Calculated properties

At the PBEsol level, a (11-20)-oriented surface of AgCrS2 (R3m) (5.2 Å thick film) shows a maximum spin magnetic moment on a single atom of 2.951 Bohr magnetons.